DFT results

Compound  Symmetry  System  Theory  Remark  Result
α-cristobalite SiO2(101) surface with 4.9 single silanols/nm²  -  etch step (*O)SiF(CH3)2 + HF(g) → *OH + SiF2(CH3)2(g) (HF breaking the last Si-O back bond), periodic slab with a lateral area of 1.63 nm²  r2SCAN+rVV10  this method missed its lab check on barriers  activation barrier relative to the adsorbed reactants 1.24 eV; energy of the transition state with respect to the infinitely separated reactants 0.52 eV; E(TS) − E(adsorbed products) 1.08 eV
polar orthorhombic HfO2 (space group 29) with a cation-site Sn fraction of 6.25%  -  epitaxially strained to the (111) plane of the polar phase at +2% biaxial strain, in its own lowest-energy orientation, single Hf30Sn2O64 SQS  LDA  not checked against measurements  computed VBM–CBM gap (counting any defect levels) 3.75 eV
Ru(0001) surface step N2O(a) → NO(a) + N(a) (1.9 MeCp/nm² preadsorbed)  -  simulation cell of 1.59 nm² in the surface plane  harmonic transition-state theory on rev-vdW-DF2  this method missed its lab check on clean surfaces' barriers  log10 k_fwd (s⁻¹) at 200 °C 11.1; log10 k_fwd (s⁻¹) at 300 °C 11.4; log10 k_fwd (s⁻¹) at 400 °C 11.6; log10(k_rev/s⁻¹) at 300 °C, per site at unit coverages -7.5; decadic logarithm of the reactive sticking coefficient at 300 °C in the absence of blocking by the layer 0.0
zinc blende aluminium antimonide  -  P-for-Al substitution, charge state +1, 1 unpaired electron, free-carrier scattering neglected, defect concentration 1 × 10²⁰ cm⁻³  PBEsol (partly with r2SCAN force constants) + T-matrix and Boltzmann transport  the same calculation in r2SCAN missed its lab check on dopants that give free carriers; the defect's scattering is probably a little low; leaves out scattering by the defect's spin or reorientation; from a small supercell, whose images affect the defect strongly  reduction in lattice thermal conductivity at 300 K 45 %; defect contribution to the thermal resistivity at 300 K 20 m K/kW
the reaction CH3CHNCH3* → CH3CNCH3* + H* on Al-terminated Ni2Al3(10-11)  -  -  harmonic transition-state theory on optB88-vdW//rev-vdW-DF2  the same calculation in rev-vdW-DF2 missed its lab check on barriers  log10 k_fwd (s⁻¹) at 200 °C 8.7; log10 k_fwd (s⁻¹) at 300 °C 9.5; log10 k_fwd (s⁻¹) at 400 °C 10.1; log10(k_rev/s⁻¹) at 300 °C, per site at unit coverages 8.2; log10 of the reactive sticking coefficient at 300 °C 0.0
single N atom on pristine α-Al2O3(0001)  -  -  r2SCAN+rVV10  -  nearest-neighbour distance to O at the saddle point for the most facile hop 3.03 Å; height above the topmost atom of the clean surface at the saddle point of the lowest-barrier hop 2.51 Å; Bader charge at the saddle point for the most favorable hop -0.02 e; Hirshfeld spin moment (absolute value) of the diffusing adatom at the top of the lowest hopping barrier 2.90 Bohr magnetons
gaseous Te(NH2)(NHtBu)⁺  -  doublet, cation of: amido(tert-butylamido)tellurium  ωB97X-D3(BJ)  the ion is at best metastable  Hirshfeld charge of the tellurium atom 0.62 e; amido ligand charge (Hirshfeld) 0.04 e; Hirshfeld charge on the t-butylamido ligand 0.33 e; Hirshfeld spin population ρ_spin(Te) 0.52; Hirshfeld-integrated spin density on the amide (NH2) ligand 0.02; Hirshfeld spin population on the tert-butylamino group 0.46
Pd2Al3  P-3m1  free-standing 0.44 nm thick (10-10) film, 4 atomic layers, both faces Al-terminated  r²SCAN  -  geometry-optimised interlayer separation (layers 1 and 2 from the top) 1.121 Å; geometry-optimised interlayer separation (layers 2 and 3 from the top) 1.250 Å; geometry-optimised interlayer separation (layers 3 and 4 from the top) 1.121 Å
ZrN  Fm-3m  in tension along [110], other stresses relaxed  r²SCAN  -  initial modulus of elasticity 357 GPa
CH3NCH2* on Al-terminated NiAl(100)  -  -  detailed balance with unit sticking on r2SCAN+rVV10//rev-vdW-DF2  the same calculation in rev-vdW-DF2 missed its lab check on binding energies  log10 of the rate constant for desorption in s⁻¹ at 200 °C -12.3; log10 of the rate constant for desorption in s⁻¹ at 300 °C -7.0; log10 of the rate constant for desorption in s⁻¹ at 400 °C -3.4
Co(EtCp)2 adsorbed on Si-terminated CoSi2(111) precovered with 8.1 H per nm²  -  simulation cell of 1.49 nm² in the surface plane  rev-vdW-DF2  this method missed its lab check on clean surfaces; includes a transfer of charge that depends on the cell, and is probably overstated; the layer has a lower arrangement that the search missed; it binds differently on the clean surface  weakening of adsorption relative to the clean surface (positive if weaker) 0.38 eV
CoPtO2  R-3m  -  TASK  not checked against measurements  ballistic-limit conductance per cross-sectional area, current crossing the (0001) plane 0.00733 ×10¹⁵ S/m²; ballistic-limit conductance per cross-sectional area, current crossing the (10-10) plane 0.406 ×10¹⁵ S/m²; ballistic-limit conductance per cross-sectional area, current crossing the (11-20) plane 0.443 ×10¹⁵ S/m²; ballistic-limit conductance per cross-sectional area, current crossing the (10-11) plane 0.403 ×10¹⁵ S/m²; ⟨G/A⟩ in the ballistic limit, averaged over all plane normals 0.335 ×10¹⁵ S/m²